Crystal & Space group & Case & Method & Electron work function [eV] \\
\hline
Ti3WIr2 & Cmmm & (010) surface, ending in TiIr over TiW & DFT-r2SCAN & 4.47 \\
(111) Ag3Sn surface & Fm-3m & top layer a half layer of Ag, then Ag and Sn & DFT-r2SCAN & 4.21 \\